At the r2SCAN level, La₂YBiO₄Te₂ [Amm2, No. 38] (-3% [010] uniaxial strain, lateral dimensions fixed) shows a hole conductivity effective mass (directional harmonic mean) of 0.610 m_e, a strain-induced change in total energy of 10.32 meV atom⁻¹ and a uniaxial stress (tension positive) of -5.172 GPa. At the vdW-DF-cx level, α-Zn₂V₂O₇ shows a hole conductivity effective mass (directional harmonic mean) of 2.010 m_e. According to r2SCAN, Li2AgAsI6 [R-3] (at 6 GPa) has a hole conductivity effective mass (directional harmonic mean) of 0.472 m_e. According to PBEsol+D3(BJ), Cd₃Be₂STe₄ [Cm, No. 8] (remark: doubtful) has a hole conductivity effective mass (directional harmonic mean) of 0.265 m_e.